Computed values

NbAgO3 in P21/c; DFT (r2SCAN); average electron effective mass 0.59 m_e
Ir6Zr2B in Fm-3m; DFT (r2SCAN); cell volume per atom 14.7 A^3/atom